RhH(PF$_3$)$_2$(ads) → RhH(PF$_3$)(ads) + PF$_3$(ads) on mixed-terminated (Al/Rh) RhAl(110) / r2SCAN+rVV10//rev-vdW-DF2 (remark: this method puts whole depositions too far uphill) / reaction energy (each species adsorbed separately): -0.53 eV
one Ru atom filling a single Ti vacancy 1.0 Å beneath the Si-terminated (111) facet of TiSi$_2$ (C54), axes a < b < c / rev-vdW-DF2 (remark: the clean surface is partly reconstructed) / height of Ru above the clean surface's top atoms: -1.22 Å / displacement of Ru from the lattice site: 0.26 Å / distance from Ru to the nearest Si: 2.39 Å / Bader charge of Ru: -0.88 e / largest displacement of a host atom: 0.19 Å
a-InGaZnO$_4$ at a low density of 5.53 g/cm³, O atom (bonded to 1 In and 2 Ga at 1.80 to 2.17 Å), defect-free, quenched sample 5 / r2SCAN with semicore states (remark: such values missed their lab check; a learned potential made the glass) / quadrupole coupling C_Q of ¹⁷O: 5.19 MHz
bare CoSi$_2$(111) with the surface stacking sequence Si/Co/Si, reaction BuSH → SBu* + H* (by S-H scission; BuSH = butanethiol), 1.10 nm² cell / RPBE//r2SCAN+rVV10 (remark: not checked against measurements) / reaction energy (from the separated reactants to the adsorbed products): -1.08 eV